DFT results

We ran r2SCAN on orthorhombic Y2CoRhZn intermetallic (Imm2) and found that its shear modulus G is 33.7 GPa, its modulus of elasticity is 90.4 GPa, its Poisson's ratio (μ) is 0.34, its calculated density is 6.99 g/cm³, its inverse volume compressibility is 94.8 GPa and its elastic anisotropy (universal index) is 0.36.
When A15 V3Pt (Pm-3n) is calculated with r2SCAN, the shear modulus G is 113 GPa, the modulus of elasticity is 287 GPa, the Poisson's ratio (μ) is 0.27, the calculated density is 10.5 g/cm³, the inverse volume compressibility is 212 GPa and the elastic anisotropy (universal index) is 0.26.
When YbZnSn (P63mc) is calculated with r2SCAN, the shear modulus G is 42.8 GPa, the modulus of elasticity is 103 GPa, the Poisson's ratio (μ) is 0.21, the calculated density is 8.69 g/cm³, the inverse volume compressibility is 57.4 GPa and the elastic anisotropy (universal index) is 0.35.
When tetragonal strontium platinum aluminum silicide (SrPtAl2Si) (I4mm) is calculated with r2SCAN, the shear modulus G is 52.2 GPa, the modulus of elasticity is 132 GPa, the Poisson's ratio (μ) is 0.26, the calculated density is 6.17 g/cm³, the inverse volume compressibility is 92.8 GPa and the elastic anisotropy (universal index) is 0.15.